r²SCAN predicts that Ti6CN3 (space group P21/m) has a unscreened plasma energy of free electrons of 2.33 eV, a least unscreened plasma energy over polarisations of 1.85 eV, a lowest plasmon of 14.22 eV, a sunlight absorbed by an opaque piece of 45 %, a daylight through a 10 nm film of 26 % and a width of hyperbolic range of 0.00 eV. r²SCAN predicts that GaNi4V (space group C2/m) has a unscreened plasma energy of free electrons of 3.39 eV, a least unscreened plasma energy over polarisations of 2.55 eV, a lowest plasmon of 15.38 eV, a sunlight absorbed by an opaque piece of 37 %, a daylight through a 10 nm film of 11 % and a width of hyperbolic range of 0.00 eV. r²SCAN gives Al3AuBa2 (space group Fmmm) a unscreened plasma energy of free electrons of 3.69 eV, a least unscreened plasma energy over polarisations of 1.86 eV, a lowest plasmon of 9.29 eV, a plasmonic quality −ε1/ε2 at 633 nm of 0.72, a sunlight absorbed by an opaque piece of 44 % and a daylight through a 10 nm film of 54 %. r2SCAN+rVV10 predicts that AgIn2Se4 (space group P-42m) has a unscreened plasma energy of free electrons of 2.39 eV, a least unscreened plasma energy over polarisations of 1.28 eV, a lowest plasmon of 14.39 eV, a sunlight absorbed by an opaque piece of 74 %, a daylight through a 10 nm film of 83 % and a width of hyperbolic range of 0.34 eV. r²SCAN gives TiHf5N5 (space group C2/m) a unscreened plasma energy of free electrons of 3.92 eV, a least unscreened plasma energy over polarisations of 3.42 eV, a lowest plasmon of 19.78 eV, a plasmonic quality −ε1/ε2 at 633 nm of 0.55, a sunlight absorbed by an opaque piece of 38 % and a daylight through a 10 nm film of 36 %. r²SCAN gives Al3Ni2Sc (space group P6/mmm) a unscreened plasma energy of free electrons of 3.90 eV, a least unscreened plasma energy over polarisations of 3.50 eV, a lowest plasmon of 15.98 eV, a sunlight absorbed by an opaque piece of 41 %, a daylight through a 10 nm film of 33 % and a width of hyperbolic range of 0.00 eV. r²SCAN predicts that Ir2HfSc2 (space group P-3m1) has a unscreened plasma energy of free electrons of 4.41 eV, a least unscreened plasma energy over polarisations of 4.29 eV, a lowest plasmon of 12.85 eV, a sunlight absorbed by an opaque piece of 50 %, a daylight through a 10 nm film of 19 % and a width of hyperbolic range of 0.00 eV. r2SCAN+rVV10 predicts that PtSiBi (space group R-3m) has a unscreened plasma energy of free electrons of 6.12 eV, a least unscreened plasma energy over polarisations of 4.62 eV, a lowest plasmon of 17.53 eV, a plasmonic quality −ε1/ε2 at 633 nm of 0.21, a sunlight absorbed by an opaque piece of 35 % and a daylight through a 10 nm film of 24 %. r2SCAN+rVV10 predicts that CuRhBa2 (space group R3m) has a unscreened plasma energy of free electrons of 2.03 eV, a least unscreened plasma energy over polarisations of 1.77 eV, a lowest plasmon of 7.62 eV, a sunlight absorbed by an opaque piece of 52 %, a daylight through a 10 nm film of 34 % and a width of hyperbolic range of 0.00 eV. r²SCAN predicts that AgPdZr4 (space group Cmmm) has a unscreened plasma energy of free electrons of 3.70 eV, a least unscreened plasma energy over polarisations of 3.48 eV, a lowest plasmon of 13.93 eV, a plasmonic quality −ε1/ε2 at 633 nm of 0.18, a sunlight absorbed by an opaque piece of 39 % and a daylight through a 10 nm film of 17 %. r2SCAN+rVV10 gives Ca2LaInN (space group P4/mmm) a unscreened plasma energy of free electrons of 2.96 eV, a least unscreened plasma energy over polarisations of 2.91 eV, a lowest plasmon of 10.28 eV, a sunlight absorbed by an opaque piece of 61 %, a daylight through a 10 nm film of 39 % and a width of hyperbolic range of 0.00 eV. r²SCAN gives Zn2PdMg4 (space group R-3m) a unscreened plasma energy of free electrons of 6.08 eV, a least unscreened plasma energy over polarisations of 5.48 eV, a lowest plasmon of 11.74 eV, a plasmonic quality −ε1/ε2 at 633 nm of 0.53, a sunlight absorbed by an opaque piece of 27 % and a daylight through a 10 nm film of 23 %. r²SCAN gives AgPd2Y3 (space group P4/mmm) a unscreened plasma energy of free electrons of 5.34 eV, a least unscreened plasma energy over polarisations of 4.66 eV, a lowest plasmon of 10.97 eV, a plasmonic quality −ε1/ε2 at 633 nm of 0.81, a sunlight absorbed by an opaque piece of 38 % and a daylight through a 10 nm film of 53 %. r²SCAN predicts that TiPd4 (space group I4/m) has a unscreened plasma energy of free electrons of 2.78 eV, a lowest plasmon of 8.71 eV, a sunlight absorbed by an opaque piece of 36 %, a daylight through a 10 nm film of 8 %, a width of hyperbolic range of 0.00 eV and a mean interband ε2 from 800 to 2500 nm of 45. r²SCAN gives SnGaY2 (space group Amm2) a unscreened plasma energy of free electrons of 3.38 eV, a least unscreened plasma energy over polarisations of 2.00 eV, a lowest plasmon of 13.52 eV, a sunlight absorbed by an opaque piece of 53 %, a daylight through a 10 nm film of 31 % and a width of hyperbolic range of 0.00 eV. r²SCAN gives Mg3Pt3Al (space group Cmmm) a unscreened plasma energy of free electrons of 5.55 eV, a least unscreened plasma energy over polarisations of 4.27 eV, a lowest plasmon of 16.65 eV, a plasmonic quality −ε1/ε2 at 633 nm of 0.95, a sunlight absorbed by an opaque piece of 31 % and a daylight through a 10 nm film of 41 %.